Calculated properties

| Crystal | System | Functional | Remark | Segregation energy relative to a substitutional site in bulk Mo (negative = favorable segregation) [eV] |
|---|---|---|---|---|
| Si at the Σ17 (530)[001] symmetric tilt boundary in bcc Mo | solute on the roomiest Mo site, 0.87 nm² of boundary per solute atom | r2SCAN meta-GGA | this method missed its lab check | -0.07 |